DFT results

When the reaction MoF6* + H* → MoF5* + HF* on Si-terminated tetragonal MoSi2(112) precovered with 7.3 H per nm² (1.24 nm² cell) is calculated with RPBE//rev-vdW-DF2 (remark: the layer rearranges into a higher form than its reference, and a lower one may exist; a ligand has nearly left the adsorbed molecule; a lower path, on which other bonds change too, may exist), the reaction barrier referenced to the separately adsorbed reactants is 2.42 eV.
When the reaction Hf(N(CH3)2)CpN* + H* → HfCpN* + HN(CH3)2* on Hf/N-terminated HfN(100) is calculated with RPBE//rev-vdW-DF2 (remark: the saddle is only one stage's, and another may be higher; DFT didn't follow the whole path), the reaction barrier referenced to the separately adsorbed reactants is 1.71 eV.
When the CH$_3$C(O)$_2$CHC(O)O* + O* → CH$_3$C(O)$_2$CC(O)O* + OH* step on the (100) surface of Rh is calculated with rev-vdW-DF2 (remark: this method missed its lab check), the reaction barrier referenced to the separately adsorbed reactants is 1.70 eV.
When the elementary step HfF* + H* -> Hf* + HF* on the Si-terminated HfSi(210) surface (axes b < c < a) is calculated with r2SCAN+rVV10//rev-vdW-DF2 (remark: the same calculation in rev-vdW-DF2 missed its lab check; a lower minimum lies just before the saddle), the reaction barrier referenced to the separately adsorbed reactants is 2.75 eV.
We ran RPBE//rev-vdW-DF2 on the reaction Ta(N(CH3)2)4(NH)* + H* → Ta(N(CH3)2)3(NH)* + HN(CH3)2* on N-terminated ε-TaN(10-11) and found that its reaction barrier referenced to the separately adsorbed reactants is 2.14 eV.
When the reaction Ru(Me-amd)2(CO)2* + O* → Ru(CH3NC(CH3)NCH2)(Me-amd)(CO)2* + OH* on Ru(10-15) precovered with 5.9 O per nm² (1.69 nm² cell, Me-amd: N,N'-dimethylacetamidinate) is calculated with optB88-vdW//rev-vdW-DF2 (remark: the same calculation in rev-vdW-DF2 missed its lab check on clean surfaces' barriers; the layer rearranges into a higher form than its reference, and a lower one may exist; the search may have missed a lower arrangement of the layer), the reaction barrier referenced to the separately adsorbed reactants is 1.75 eV.
We ran r2SCAN+rVV10//rev-vdW-DF2 on the step MoCl$_5$* + H* → MoCl$_4$* + HCl* on Mo(321) with a preadsorbed H coverage of 10.8 nm⁻² (1.11 nm² surface supercell) (remark: the same calculation in rev-vdW-DF2 missed its lab check on clean surfaces' barriers; it may split as it lands; the barrier may be far too high, as the path may not begin at the reactant's lowest pose; the layer rearranges into a higher form than its reference, and a lower one may exist; the path's real top is probably higher; only an estimate, as no saddle converged) and found that its reaction barrier referenced to the separately adsorbed reactants is 2.30 eV.
We ran RPBE//rev-vdW-DF2 on the surface step TiCl$_4$* + Al* → TiCl$_3$* + AlCl* on the Al-terminated Al$_3$Ti(110) surface carrying 17.1 preadsorbed Al per nm² (1.4 nm² surface supercell) (remark: includes a transfer of charge that depends on the cell, and is probably overstated; the surface itself rearranges; the layer rearranges into a higher form than its reference, and a lower one may exist; the path may rise further; only an estimate, as no saddle converged; the top lies below the separated reactants or products) and found that its reaction barrier referenced to the separately adsorbed reactants is -0.19 eV.
We ran r2SCAN+rVV10//rev-vdW-DF2 on the CH$_3$NC(CH$_3$)O* + O* → CH$_3$C(O)NCH$_2$* + OH* step on the (111) surface of Ni (remark: the same calculation in rev-vdW-DF2 missed its lab check; the program warned about an electronic state) and found that its reaction barrier referenced to the separately adsorbed reactants is 1.27 eV.
We ran r2SCAN+rVV10//rev-vdW-DF2 on the CH$_2$C(O)CHC(CH$_2$)O* + O* → CH$_2$C(O)CHC(CH)O* + OH* step on the (111) surface of Pt (remark: the same calculation in rev-vdW-DF2 missed its lab check) and found that its reaction barrier referenced to the separately adsorbed reactants is 1.75 eV.
We ran rev-vdW-DF2 on the reaction Zr(N(CH3)2)* + H* → Zr* + HN(CH3)2* on Al-terminated D023-ZrAl3(110) (remark: this method missed its lab check) and found that its reaction barrier referenced to the separately adsorbed reactants is 2.08 eV.
We ran optB88-vdW//rev-vdW-DF2 on the IrF$_6$* + Si* → IrF$_5$* + SiF* step on the (100) surface of Ir (remark: the same calculation in rev-vdW-DF2 missed its lab check; the path may rise further; only an estimate, as no saddle converged) and found that its reaction barrier referenced to the separately adsorbed reactants is 0.09 eV.
When the reaction MoF$_5$* + SiCl$_3$* → MoF$_4$* + SiCl$_3$F* on the Si-terminated Mo$_5$Si$_3$(110) surface is calculated with optB88-vdW//rev-vdW-DF2 (remark: the same calculation in rev-vdW-DF2 missed its lab check; a much lower path may exist; further bonds break past the saddle), the reaction barrier referenced to the separately adsorbed reactants is 1.56 eV.
When the reaction CuCl* + Al* → AlCl* + Cu* on Al/Cu-terminated θ-CuAl2(101) is calculated with RPBE//rev-vdW-DF2, the reaction barrier referenced to the separately adsorbed reactants is 0.40 eV.
When the elementary step Si$_2$H$_6$(ads) + F(ads) → SiH$_3$SiH$_2$(ads) + HF(ads) on tetragonal WSi$_2$(112) (Si termination) precovered with 14.5 F nm⁻² (1.24 nm² surface supercell) is calculated with RPBE//rev-vdW-DF2 (remark: the surface itself rearranges; the layer rearranges into a lower form than its reference; the layer has a lower arrangement that the search missed; the layer rearranges into a higher form than its reference, and a lower one may exist; may include a further rebuilding of the surface), the reaction barrier referenced to the separately adsorbed reactants is 2.72 eV.
We ran optB88-vdW//rev-vdW-DF2 on the reaction Ti(N(CH3)2)2Cl2* + Si* → Ti(N(CH3)2)2Cl* + SiCl* on Si/Ti-terminated Ti5Si3(0001) (remark: the same calculation in rev-vdW-DF2 missed its lab check; the program warned about an electronic state; the barrier may be far too high, as the path may not begin at the reactant's lowest pose; only an estimate, as no saddle converged) and found that its reaction barrier referenced to the separately adsorbed reactants is 0.96 eV.
When the conversion of adsorbed Al(CH3)3F and adsorbed RuF4 into adsorbed Al(CH3)2F and adsorbed Ru(CH3)F4 on Al/Ru-terminated RuAl(110) is calculated with r2SCAN+rVV10//rev-vdW-DF2 (remark: the same calculation in rev-vdW-DF2 missed its lab check; a bond is so stretched that an adsorbate may be little more than its pieces; the energy of spin polarization is rev-vdW-DF2's; the path may not begin at the reactant's pose; the slab's lower magnetic state isn't used; further bonds break past the saddle), the reaction barrier referenced to the separately adsorbed reactants is 0.88 eV.
When the reaction CuI* + Al* → AlI* + Cu* on Al/Cu-terminated η2-CuAl(001) (axes b < c < a) is calculated with r2SCAN+rVV10//rev-vdW-DF2 (remark: the same calculation in rev-vdW-DF2 missed its lab check), the reaction barrier referenced to the separately adsorbed reactants is 0.80 eV.
When the CH$_3$C(CH)(CH$_3$)NH$_2$* + O* → CH$_3$C(C)(CH$_3$)NH$_2$* + OH* step on the (110) surface of W is calculated with RPBE//rev-vdW-DF2, the reaction barrier referenced to the separately adsorbed reactants is 1.36 eV.
We ran r2SCAN+rVV10//rev-vdW-DF2 on SiH$_4$* + Cl* → SiH$_3$* + HCl* on Ni/Si-terminated NiSi(111) with 6.9 Cl·nm⁻² preadsorbed (1.16 nm² surface supercell) (remark: the same calculation in rev-vdW-DF2 missed its lab check on clean surfaces' barriers; the layer rearranges into a higher form than its reference, and a lower one may exist; the surface itself rearranges; DFT didn't follow the whole path) and found that its reaction barrier referenced to the separately adsorbed reactants is 1.49 eV.
When the reaction Ni(acac)2* + H* → Ni(acac)* + Hacac* on Al-terminated NiAl(100) (Hacac: acetylacetone (enol), acac: acetylacetonate) is calculated with optB88-vdW//rev-vdW-DF2 (remark: the same calculation in rev-vdW-DF2 missed its lab check; the path may rise further; an H atom lies under the surface at this top, so a lower path may exist; the barrier may be far too high, as the path may not begin at the reactant's lowest pose; only an estimate, as no saddle converged), the reaction barrier referenced to the separately adsorbed reactants is 2.75 eV.
When the reaction Co(tmeda)Cl2* + SiI3* → Co(tmeda)Cl* + SiClI3* on Si-terminated CoSi2(111) (tmeda: tetramethylethylenediamine) is calculated with rev-vdW-DF2 (remark: this method missed its lab check; close to its periodic image, so may depend on the cell's size; the path may rise further; the barrier may be far too high, as the path may not begin at the reactant's lowest pose; only an estimate, as no saddle converged), the reaction barrier referenced to the separately adsorbed reactants is 1.77 eV.